hexagonal Ti4GaC2S (11-20) (space group #187), 7.8 Å film; DFT (LDA); work function φ 3.46 eV
ZrMo3S7Cl (space group P1), middle pair; PET-OMAD-S (machine-learned potential) (remark: doubtful: it includes the strain energy of another functional's geometry); pairwise interaction energy ΔE_int (positive = repulsive) 0.541 eV
Hf2SnS4Se2 (space group Cm); sX-LDA; calculated smallest valence-to-conduction band gap at the same k-point 1.643 eV; hole conductivity effective mass (directional harmonic mean) 0.508 m_0
trigonal Ga2AlNP2 (space group #156), zinc substituting for aluminum (next to 4 P), 1 in 6; DFT-r2SCAN; unit-cell edge length a 3.622 Å; c-axis length 18.05 Å; average bond length at the dopant site (4 nearest neighbors) 2.294 Å; per-atom volume change ΔV/V0 -0.631 %
chalcopyrite copper aluminum telluride, hafnium substituting for copper, 1 in 10; DFT-HSE06 (remark: doubtful); calculated widest DOS gap near the Fermi level EF 1.058 eV; vs measured: undoped CuAlTe2 (I-42d): band gap 2.06 eV (approximate)
triclinic ordered TiPtS3Te0.5Se0.5 (space group #1); r2SCAN+D3(BJ); polycrystalline shear modulus in the Voigt-Reuss-Hill approximation 25.27 GPa; E_VRH 62.87 GPa; excess enthalpy over a mechanical mixture of Cm TiPtS3Se and Cm TiPtS3Te -0.019 meV per atom; Poisson's ratio from the Hill-averaged bulk and shear moduli 0.244
BeV2O6 (space group C2), neutral O vacancy (site 1 of 3), 36-atom cell, from the pure elements; DFT-PBEsol; energy of formation 3.81 eV
rhombohedral ordered Ba2Si0.5Ge0.5 (space group #166); r2SCAN+D3(BJ)-ATM; enthalpy of formation -0.52 eV/atom
orthorhombic silver tricyanomethanide (space group #46), rhodium substituting for silver, 16.7% Rh; DFT-r2SCAN; total spin magnetic moment of the cell 2 μB; largest atomic spin magnetic moment 1.428 μB
Hf2AlC MAX phase (11-20), 8.1 Å film; DFT (LDA) (remark: doubtful: it includes the strain energy of another functional's geometry); specific surface energy 2.68 J m⁻²
CuAl2-type Ta2Ni (space group I4/mcm), Pt substituting for Ni, 1 in 8; AM05 (remark: doubtful: it includes the strain energy of another functional's geometry); energy of substitution -0.59 eV
Ti4AlCNO (space group Imm2); DFT-PBEsol; density of states N(E) averaged over approximately EF ± 0.4 eV 0.300 states/eV per atom; excess enthalpy over a mechanical mixture of P-6m2 Ti4AlC2O and P-6m2 Ti4AlN2O -26.02 meV per atom